[r2SCAN meta-GGA] ZnCdS2 (P3m1), Mg at the Zn position, 1 out of 9: unit-cell parameter a = 3.980 Å, unit cell dimension c = 6.586 Å, mean dopant-site bond length (CN = 4) = 2.467 Å, ΔV/V (per-atom volumes) = 0.773 %
[HSE06 hybrid DFT] Al3PAsSb (Imm2), (010) surface plane, 4.1 Å thick layer: E_vac − E_VBM = 5.50 eV
[r2SCAN meta-GGA] LiNaI6O16 (P-4) (remark: doubtful: the cell and its end members may not have kept one structure): E_mix (ref. NaI3O8 and LiI3O8, both P-4) = 5.283 meV/atom
[DFT (PBEsol)] NbGeSb (P4/nmm): unit-cell parameter a = 3.698 Å, unit cell dimension c = 8.192 Å, crystal density = 8.515 g/cc, average nearest-neighbor distance = 2.735 Å, shortest interatomic distance d_min = 2.615 Å